Ca2Ni12P7 (P-6, no. 174); r2SCAN; compression modulus 168 GPa
SrZrSiO5 (C2/c, no. 15); r2SCAN; compression modulus 119 GPa